Computed values

With r2SCAN, we obtain for WSi2 (space group No. 139) (C11b crystal, one-dimensional strain along the normal to (100), laterally clamped) (remark: not checked against measurements; in r2SCAN an instability sets in before the peak) a uniaxial-strain ideal strength σ_ideal at the first Cauchy stress maximum of 46.8 GPa, a critical engineering strain εc at peak tensile stress of 21 % and a ratio of theoretical strength to longitudinal modulus of 0.102. With PBEsol, we obtain for C (space group No. 227) (under uniaxial strain perpendicular to (111), in-plane lattice parameters fixed) (remark: not checked against measurements) a uniaxial-strain ideal strength σ_ideal at the first Cauchy stress maximum of 88.4 GPa and a critical engineering strain εc at peak tensile stress of 13.1 %. Calculations on W (space group Im-3m) (in uniaxial strain normal to (111), lateral lattice held) with RPBE (remark: not checked against measurements) yield a uniaxial-strain ideal strength σ_ideal at the first Cauchy stress maximum of 48.2 GPa and a critical engineering strain εc at peak tensile stress of 30 %. Calculations on RuAl (space group Pm-3m) (in uniaxial strain normal to (111), lateral lattice held) with PBEsol (remark: not checked against measurements; in r2SCAN an instability sets in before the peak) yield a uniaxial-strain ideal strength σ_ideal at the first Cauchy stress maximum of 33.0 GPa and a critical engineering strain εc at peak tensile stress of 33 %.